First-principles data

Calculations on an antipolar o-ZrO2 (010) film (Pbca, freestanding, 2 cation layers thick) (indexed with a = 10.1 Å, b = 5.3 Å, c = 5.1 Å, no adsorbates) with r²SCAN+rVV10 (remark: not checked against measurements; the film left that phase as it relaxed, and what it became depends on the search) yield a mean bond length in cation plane 1 from each surface, averaged over both sides of 2.062 Å. Calculations on an unsupported (100) nanosheet comprising 6 cationic layers of orthorhombic Pca21-Hf0.5Zr0.5O2 (P ∥ c, alternating Hf/Zr planes, 3 H2O(ads)/26 Å² on each face) with r²SCAN+rVV10 (remark: not checked against measurements) yield a mean cation–anion bond length in cation layer 1 (numbered from the positively polarized face) of 2.128 Å, a mean cation–anion bond length in cation layer 2 (numbered from the positively polarized face) of 2.138 Å, a mean cation–anion bond length in cation layer 3 (numbered from the positively polarized face) of 2.139 Å, a mean cation–anion bond length in cation layer 4 (numbered from the positively polarized face) of 2.139 Å, a mean cation–anion bond length in cation layer 5 (numbered from the positively polarized face) of 2.140 Å and a mean cation–anion bond length in cation layer 6 (numbered from the positively polarized face) of 2.139 Å. With r²SCAN+rVV10, we obtain for a free-standing (001) slab of monoclinic (P21/c) HfO2 with 6 cation layers (per face and per 26 Å² cell: 1 O exchanged, each for 2 Cl) (remark: not checked against measurements) a mean bond length in cation plane 1 from each surface, averaged over both sides of 2.145 Å, a mean bond length in cation plane 2 from each surface, averaged over both sides of 2.142 Å and a mean bond length in cation plane 3 from each surface, averaged over both sides of 2.126 Å.